ScZrN2 (space group P4/nmm, tetragonal), (110) surface by r²SCAN -> electron work function 2.08 eV
InSnBi (space group P6_3/mmc, hexagonal), (11-20) surface by r2SCAN+rVV10 -> electron work function 4.08 eV
CsKAs (space group R-3m, rhombohedral), (0001) surface by r2SCAN+rVV10 -> electron work function 1.71 eV
Mn4N3 (space group I4/mmm, tetragonal), (100) surface by r²SCAN -> electron work function 3.51 eV
TaV2P (space group Cmcm, orthorhombic), (113) surface by r²SCAN -> electron work function 4.05 eV
TlSb2O6 (space group P4_2/mnm, tetragonal), (001) surface by r²SCAN -> electron work function 5.65 eV
Hf3RhO (space group Cmcm, orthorhombic), (001) surface by GGA-PBEsol -> electron work function 3.30 eV
Ti5Si4 (space group Pnma, orthorhombic), (101) surface by r²SCAN -> electron work function 4.11 eV
YThB5 (space group P21/c), (100) surface by r²SCAN -> electron work function 4.60 eV
MoTc (space group P-3m1, trigonal), (10-10) surface by r2SCAN+rVV10 -> electron work function 4.44 eV
La2Pd3Si5 (space group Ibam), (021) surface by r²SCAN -> electron work function 3.94 eV
copper monotelluride (space group Fm-3m, cubic), (311) surface by r2SCAN+rVV10 -> electron work function 4.99 eV
Sr7LaPt2 (space group C2/m), (110) surface by r²SCAN -> electron work function 2.50 eV
Mn3Co3Ge2P (space group P-62m, hexagonal), (20-21) surface by r²SCAN -> electron work function 4.40 eV
Ge7Se (space group P2/m, monoclinic), (100) surface by r²SCAN -> electron work function 4.73 eV
RbZn2Sb2 (space group P-3m1, trigonal), (10-10) surface by r²SCAN -> electron work function 3.35 eV
Ag2Hg (space group Immm), (101) surface by r²SCAN -> electron work function 4.47 eV
Sc2BiTe (space group Pbcm, orthorhombic), (211) surface by r2SCAN+rVV10 -> electron work function 2.91 eV
Cu3Au2 (space group I4/mmm, tetragonal), (105) surface by r2SCAN+rVV10 -> electron work function 4.91 eV
BaAu2Bi2 (space group I4/mmm, tetragonal), (103) surface by r2SCAN+rVV10 -> electron work function 3.25 eV
PrOs4Si2 (space group Cmmm, orthorhombic), (010) surface by r²SCAN -> electron work function 2.77 eV
Os4AlSi3 (space group P4/mmm, tetragonal), (108) surface by GGA-PBEsol -> electron work function 5.13 eV
SrAg2Sn2 (space group I4/mmm, tetragonal), (101) surface by r²SCAN -> electron work function 3.30 eV
Co2Pt3 (space group I4/mmm, tetragonal), (001) surface by r²SCAN -> electron work function 5.17 eV